Calculations on rhombohedral Mo₃W₅Zr₄ (No. 166) with r2SCAN yield a ρ of 11.81 g/cm³, an energy relative to the most stable decomposition products of 1 meV per atom, an atomization energy per atom of 6.76 eV per atom and a density of states at the Fermi level of 0.47 per eV per atom.
Calculations on monoclinic Co₂Mn₂GeSi (No. 11) with r2SCAN yield a ρ of 7.28 g/cm³, an energy relative to the most stable decomposition products of 37 meV per atom, an atomization energy per atom of 4.42 eV per atom and a density of states at the Fermi level of 0.15 per eV per atom.
Calculations on triclinic GaIn₂Zn₂As₃Te₂ (No. 1) with r2SCAN+rVV10 yield a ρ of 5.62 g/cm³ and an atomization energy per atom of 3.00 eV per atom.
Calculations on triclinic V₁₅Sn₄BiO₄₈ (No. 1) with r2SCAN yield a ρ of 3.64 g/cm³, an energy relative to the most stable decomposition products of 70 meV per atom and an atomization energy per atom of 5.47 eV per atom.
Calculations on Zr4O2N3 (P-3m1) with r2SCAN yield a ρ of 6.26 g/cm³, an atomization energy per atom of 7.16 eV per atom and a density of states at the Fermi level of 0.321 per eV per atom.
With r2SCAN, we obtain for rhombohedral AlSiP (No. 160) a ρ of 2.33 g/cm³, an energy relative to the most stable decomposition products of 61 meV per atom and an atomization energy per atom of 4.33 eV per atom.
With r2SCAN, we obtain for hexagonal GeSi₂N₄ (No. 176) a ρ of 3.98 g/cm³, an energy relative to the most stable decomposition products of 24 meV per atom and an atomization energy per atom of 5.51 eV per atom.
Calculations on tetragonal TaTi₂Sr₂KN₆ (No. 129) with r2SCAN yield a ρ of 5.21 g/cm³ and an atomization energy per atom of 5.62 eV per atom.
With r2SCAN+rVV10, we obtain for BaHI (P4/nmm) a ρ of 5.16 g/cm³, an energy relative to the most stable decomposition products of -51 meV per atom and an atomization energy per atom of 3.47 eV per atom. In the lab, it shows a density of 4.8 g/cm³ (PbClF type, 298 K).
With r2SCAN, we obtain for Ru9Rh6PdAu8 (P31m) a ρ of 14.85 g/cm³, an energy relative to the most stable decomposition products of 61 meV per atom, an atomization energy per atom of 4.99 eV per atom and a density of states at the Fermi level of 0.89 per eV per atom.
Calculations on tetragonal Bi₂SnIn₄Te (No. 99) with r2SCAN+rVV10 yield a ρ of 7.84 g/cm³, an energy relative to the most stable decomposition products of 81 meV per atom, an atomization energy per atom of 2.76 eV per atom and a density of states at the Fermi level of 0.41 per eV per atom.
With r2SCAN+rVV10, we obtain for cubic Sc₄C₃ (No. 220) a ρ of 3.87 g/cm³, an energy relative to the most stable decomposition products of -57 meV per atom and an atomization energy per atom of 6.38 eV per atom.
With r2SCAN, we obtain for Ni6PtSn (Fm-3m) a ρ of 11.31 g/cm³, an energy relative to the most stable decomposition products of 69 meV per atom, an atomization energy per atom of 4.67 eV per atom and a density of states at the Fermi level of 0.67 per eV per atom.
Calculations on CsTi3PbBi3 (R-3m) with r2SCAN+rVV10 yield a ρ of 8.15 g/cm³, an energy relative to the most stable decomposition products of -10 meV per atom, an atomization energy per atom of 3.65 eV per atom and a density of states at the Fermi level of 0.53 per eV per atom.
With r2SCAN+rVV10, we obtain for trigonal CdAs₂O₆ (No. 162) a ρ of 6.03 g/cm³ and an atomization energy per atom of 4.20 eV per atom.
With r2SCAN, we obtain for P-phase NaNbO3 (Pbcm) a ρ of 4.59 g/cm³, an energy relative to the most stable decomposition products of -50 meV per atom and an atomization energy per atom of 5.95 eV per atom. In experiments on it, the density is 4.44 g/cm³ (lueshite).
With r2SCAN+rVV10, we obtain for monoclinic Zn₅Tl₂Te₆ (No. 6) a ρ of 6.53 g/cm³ and an atomization energy per atom of 2.62 eV per atom.
With r2SCAN+rVV10, we obtain for trigonal Ni₃₃Cs₂Ge₁₅ (No. 164) a ρ of 8.25 g/cm³, an energy relative to the most stable decomposition products of 34 meV per atom, an atomization energy per atom of 4.73 eV per atom and a density of states at the Fermi level of 0.50 per eV per atom.
With r2SCAN+rVV10, we obtain for cubic BSb (No. 216) a ρ of 6.14 g/cm³, an energy relative to the most stable decomposition products of 299 meV per atom and an atomization energy per atom of 4.25 eV per atom.
Calculations on triclinic Pd₁₅CsBS₂ (No. 1) with r2SCAN yield a ρ of 8.78 g/cm³, an energy relative to the most stable decomposition products of 64 meV per atom, an atomization energy per atom of 4.13 eV per atom and a density of states at the Fermi level of 0.80 per eV per atom.
Calculations on Rh3Se8 (R-3) with r2SCAN yield a ρ of 7.16 g/cm³, an energy relative to the most stable decomposition products of -34 meV per atom, an atomization energy per atom of 3.78 eV per atom and a density of states at the Fermi level of 0.27 per eV per atom.
With r2SCAN, we obtain for tetragonal Zn₂Ni₃Tm₆ (No. 139) a ρ of 9.87 g/cm³, an energy relative to the most stable decomposition products of 36 meV per atom and a density of states at the Fermi level of 0.69 per eV per atom.
Calculations on monoclinic AlAg₂Te₃ (No. 9) with r2SCAN yield a ρ of 5.61 g/cm³, an energy relative to the most stable decomposition products of 50 meV per atom, an atomization energy per atom of 2.96 eV per atom and a density of states at the Fermi level of 0.55 per eV per atom.
Calculations on trigonal WLu₂Ba₃O₉ (No. 164) with r2SCAN yield a ρ of 8.05 g/cm³, an energy relative to the most stable decomposition products of -27 meV per atom and an atomization energy per atom of 6.51 eV per atom.
Calculations on rhombohedral VAlO₄ (No. 148) with r2SCAN yield a ρ of 3.23 g/cm³, an energy relative to the most stable decomposition products of 110 meV per atom and an atomization energy per atom of 6.02 eV per atom.
With rev-vdW-DF2, we obtain for orthorhombic Li₂Cs₃GeAsP₂ (No. 63) a ρ of 3.82 g/cm³ and an energy relative to the most stable decomposition products of 46 meV per atom.
Calculations on monoclinic NbBiKRbO₆ (No. 7) with r2SCAN yield a ρ of 6.14 g/cm³, an energy relative to the most stable decomposition products of 55 meV per atom and an atomization energy per atom of 4.70 eV per atom.
Calculations on Rh4GaGeAs2 (Pm) with r2SCAN+rVV10 yield a ρ of 9.67 g/cm³, an energy relative to the most stable decomposition products of 31 meV per atom, an atomization energy per atom of 5.16 eV per atom and a density of states at the Fermi level of 0.28 per eV per atom.
With r2SCAN+rVV10, we obtain for rhombohedral Pt₂Sr₃ (No. 148) a ρ of 7.44 g/cm³, an energy relative to the most stable decomposition products of -15 meV per atom, an atomization energy per atom of 4.38 eV per atom and a density of states at the Fermi level of 0.39 per eV per atom.
With r2SCAN+U, we obtain for K6FeW2O12 (C2/m) a ρ of 3.80 g/cm³ and an energy relative to the most stable decomposition products of 33 meV per atom.
Calculations on SrSc3Mg2 (P-6m2) with r2SCAN+rVV10 yield a ρ of 2.73 g/cm³, an atomization energy per atom of 2.88 eV per atom and a density of states at the Fermi level of 0.932 per eV per atom.
With vdW-DF-cx, we obtain for monoclinic ScTe₃ (No. 11) a ρ of 6.26 g/cm³, an energy relative to the most stable decomposition products of 60 meV per atom and a density of states at the Fermi level of 0.37 per eV per atom.